DFT results

Within r2SCAN+SOC, a Se-on-Te substitution in Sc<sub>6</sub>CrTe<sub>2</sub> (P-62m) (1 of 6 replaced) (remark: doubtful: it includes the strain energy of another functional's geometry) is found to have a substitutional energy of -0.50 eV.
Within GGA-PBEsol, Ti substituting for Hf in Be2Hf (P6/mmm) (1 in 12) is found to have a substitutional energy of 0.21 eV.
A Bi-on-Mn substitution in Ag<sub>4</sub>Mn<sub>3</sub>Te<sub>8</sub> (R-3m) (1 of 6 replaced) was studied in PET-OMat-S (machine-learned potential), where its substitutional energy equals 0.41 eV.
Within DFT-LDA, a Cd-on-Te substitution (site 1 of 5) in Ga<sub>7</sub>Te<sub>10</sub> (R32) (1 of 20 replaced) (remark: doubtful: it includes the strain energy of another functional's geometry) is found to have a substitutional energy of 1.99 eV.
Within SevenNet-l3i5 (machine-learned potential), a Hg-on-Cd substitution in Y<sub>2</sub>CdGe<sub>2</sub> (P4/mbm) (1 of 6 replaced) is found to have a substitutional energy of 0.23 eV.
A Mn-on-Ti substitution (site 2 of 3) in Ti<sub>3</sub>TaGa<sub>2</sub>N<sub>2</sub> (P3m1) (1 of 12 replaced) was studied in MACE-MPA-0 (machine-learned potential), where its substitutional energy equals 1.88 eV.
Within PET-OMAD-S (machine-learned potential), a Na-on-Bi substitution in rhombohedral Bi<sub>2</sub>Te<sub>3</sub> (R-3m) (1 of 14 replaced) (remark: doubtful: it includes the strain energy of another functional's geometry) is found to have a substitutional energy of -0.53 eV.
Within r²SCAN, a Re-on-Co substitution in CsCl-type CoGa (1 of 16 replaced) is found to have a substitutional energy of 1.05 eV.
A Cr-on-Ge substitution in Hf<sub>3</sub>Ge<sub>2</sub> (P4/mbm) (1 of 12 replaced) was studied in r²SCAN, where its substitutional energy equals 3.09 eV.
A N-on-O substitution (site 1 of 4) in La<sub>3</sub>ScO<sub>6</sub> (Cmc2<sub>1</sub>) (1 of 24 replaced) was studied in HSE, where its substitutional energy equals 5.70 eV.
A Cd-on-Zn substitution (site 4 of 4) in MgZn<sub>2</sub>O<sub>3</sub> (Pm) (1 of 16 replaced) was studied in r2SCAN+SOC (remark: doubtful: it includes the strain energy of another functional's geometry), where its substitutional energy equals 1.11 eV.
Within DFT-LDA, a Hg-on-Ga substitution in D03 Fe<sub>3</sub>Ga (1 of 8 replaced) is found to have a substitutional energy of 2.24 eV.
Within HSE, Mg substituting for Si in B20 NiSi (P213) (1 in 16) is found to have a substitutional energy of -1.00 eV.
Within BEEF-vdW, Mn substituting for Ge in Cd2GeAs4 (Pnma) (1 in 4) (remark: doubtful: it includes the strain energy of another functional's geometry) is found to have a substitutional energy of 0.86 eV.
An I-on-S substitution (site 3 of 7) in TaW<sub>3</sub>S<sub>7</sub>Te (P1) (1 of 14 replaced) was studied in HSE06+D3(BJ), where its substitutional energy equals 0.66 eV.
Ga substituting for Zn in Sr2ZnIn2 (C2/m) (1 in 6) was studied in vdW-DF3-opt1 (remark: doubtful: it includes the strain energy of another functional's geometry), where its substitutional energy equals -0.43 eV.
Within PET-OMat-S (machine-learned potential), a C-on-B substitution in Co<sub>21</sub>Ga<sub>2</sub>B<sub>6</sub> (Fm-3m) (1 of 6 replaced) is found to have a substitutional energy of 1.05 eV.
Within r²SCAN, As substituting for Ge (4-fold site) in BaIrGe3 (I4mm) (1 in 15) is found to have a substitutional energy of -0.36 eV.
Mo substituting for V in VW (Pm-3m) (1 in 16) was studied in AM05 (remark: doubtful: it includes the strain energy of another functional's geometry), where its substitutional energy equals -0.15 eV.
Within HSE, a Nb-on-Ti substitution in TiIr<sub>3</sub> (P6<sub>3</sub>/mmc) (1 of 6 replaced) is found to have a substitutional energy of 0.07 eV.
A Ga-on-Ni substitution in wolframite-type NiMoO<sub>4</sub> (1 of 4 replaced) was studied in GGA-PBEsol (remark: not the ground state), where its substitutional energy equals -2.46 eV.
Within r2SCAN+SOC, Al substituting for In (next to 6 Au and 4 Cu) in Au3CuIn2 (P4mm) (1 in 8) (remark: doubtful: it includes the strain energy of another functional's geometry) is found to have a substitutional energy of -0.49 eV.
Mg substituting for Ag in Ag2GeS3 (Cm) (1 in 12) was studied in HSE (remark: doubtful: it includes the strain energy of another functional's geometry), where its substitutional energy equals -1.40 eV.
A Ga-on-Al substitution (4-fold site) in PdAl<sub>4</sub>Si (R-3m) (1 of 16 replaced) was studied in GGA-PBEsol (remark: doubtful), where its substitutional energy equals 0.06 eV.
A Zr-on-Al substitution (site 1 of 2) in SrAl<sub>4</sub>O<sub>7</sub> (C2/c) (1 of 8 replaced) was studied in GGA-PBEsol, where its substitutional energy equals 1.26 eV.
Within GGA-PBEsol, an As-on-Al substitution in Pt<sub>2</sub>CuAl (P4/mmm) (1 of 8 replaced) is found to have a substitutional energy of 2.62 eV.
Within r2SCAN+SOC, a Ga-on-Sn substitution (site 2 of 2) in SnSi<sub>3</sub> (P-4m2) (1 of 6 replaced) is found to have a substitutional energy of -0.16 eV.
Within rVV10, an Ir-on-Sn substitution in 1T-SnSe<sub>2</sub> (1 of 9 replaced) is found to have a substitutional energy of -0.27 eV.
An As-on-Se substitution (6-fold site) in BaCu<sub>4</sub>Se<sub>3</sub> (Cmcm) (1 of 12 replaced) was studied in GGA-PBEsol, where its substitutional energy equals 0.58 eV.
Within PET-OMat-S (machine-learned potential), a Mg-on-Zn substitution in TaNi<sub>9</sub>Zn<sub>2</sub> (P4/mmm) (1 of 8 replaced) is found to have a substitutional energy of 0.16 eV.
Within HSE, a Ga-on-Si substitution in TiSi<sub>2</sub>C<sub>3</sub> (Imm2) (1 of 10 replaced) (remark: doubtful: it includes the strain energy of another functional's geometry) is found to have a substitutional energy of 2.90 eV.
Within r²SCAN, a Ti-on-W substitution in Zr<sub>2</sub>WMo<sub>3</sub> (R-3m) (1 of 4 replaced) is found to have a substitutional energy of -0.02 eV.